B2 Ni5 Zr1 [Immm] was studied in DFT (PBEsol), where its softest optical mode frequency at q = 0 (negative if unstable) equals 131.5 cm^-1.
tristrontium diarsenide [Immm] was studied in DFT-LDA, where its softest optical mode frequency at q = 0 (negative if unstable) equals 67.73 cm^-1.
Within PET-OMAD-S (machine-learned potential), Nb1 Pd1 Ti1 Zn1 [P4mm] is found to have a softest optical mode frequency at q = 0 (negative if unstable) of 99.83 cm^-1.
Cu2 S4 V1 [P4̄2m] was studied in DFT-LDA, where its softest optical mode frequency at q = 0 (negative if unstable) equals 83.79 cm^-1.
La4PdNi [P4/mcc] was studied in DFT (PBEsol), where its softest optical mode frequency at q = 0 (negative if unstable) equals 21.17 cm^-1.
Within DFT (PBEsol), Sc2 Te1 [C2/m] is found to have a softest optical mode frequency at q = 0 (negative if unstable) of 48.35 cm^-1.
Within DFT (PBEsol), Br5 Ca4 P1 [C2/m] is found to have a softest optical mode frequency at q = 0 (negative if unstable) of 41.97 cm^-1.
Within MACE-MPA-0 (machine-learned potential), Pt1 Si2 Zr1 [Cmcm] is found to have a softest optical mode frequency at q = 0 (negative if unstable) of 74.12 cm^-1.
Within DFT (PBEsol), B1 La2 Pd6 [P3̄m1] is found to have a softest optical mode frequency at q = 0 (negative if unstable) of 66.13 cm^-1.
Ca2TeCl2 [P-3m1] was studied in DFT (PBEsol), where its softest optical mode frequency at q = 0 (negative if unstable) equals 109.2 cm^-1.
Sb2 Se1 Y3 [P3̄m1] was studied in PET-OMAD-S (machine-learned potential), where its softest optical mode frequency at q = 0 (negative if unstable) equals 87.25 cm^-1.
Within MACE-MPA-0 (machine-learned potential), Ag3 Se4 Te1 [Pmn2₁] is found to have a softest optical mode frequency at q = 0 (negative if unstable) of 24.53 cm^-1.